Computed values

crystal	space group	theory	remark	result
Cu2ZnSiSe3S	Cm	r²SCAN	-	ω_max 475 cm⁻¹; zone-center wavenumber νLO of the highest longitudinal mode 475 cm⁻¹; centroid of the phonon DOS 189 cm⁻¹; Debye temperature from the mean lattice vibrational frequency 362 K; largest phonon DOS gap 85 cm⁻¹; zero-point vibrational energy 35.1 meV atom⁻¹
AgCuIn2Se4	I-4, no. 82	r2SCAN+rVV10	may be too low, without LO-TO splitting	ω_max 225 cm⁻¹